Calculated properties

tetragonal CaO6Ta2 [P4_2/mnm, no. 136] by r2SCAN meta-GGA => 11 component of the elastic stiffness tensor in Voigt notation 248 GPa, 12 component of the elastic stiffness tensor in Voigt notation 169 GPa, 13 component of the elastic stiffness tensor in Voigt notation 119 GPa, 33 component of the elastic stiffness tensor in Voigt notation 413 GPa, 44 component of the elastic stiffness tensor in Voigt notation 57.3 GPa, 66 component of the elastic stiffness tensor in Voigt notation 197 GPa